DFT results

r2SCAN+rVV10 run on H-saturated Si(100)-2×1 (two H per dimer, one on each Si), band of the Si-H stretch of SiH bonded to three Si (2 modes per cell) at the reacting site before the step Si-H* + HfCp(NMe2)3 → Si-Hf(C5H5)(NMe2)2* + HNMe2, lateral cell size 1.2 nm² finished: average length of the bonds undergoing the stretching vibration = 1.493 Å, Cartesian force constant of the bonded pair projected onto the bond axis = 16.1 eV/Å²
rev-vdW-DF2 run on a-SiO2 with OSi(CH3)3 and OH surface densities of 2.1 and 2.1 nm⁻², band of the O-H stretch of weakly hydrogen-bonded OH bonded to Si (2 modes per cell), lateral cell size 1.5 nm² (remark: one small patch, and a learned potential made the glass) finished: average length of the bonds undergoing the stretching vibration = 0.978 Å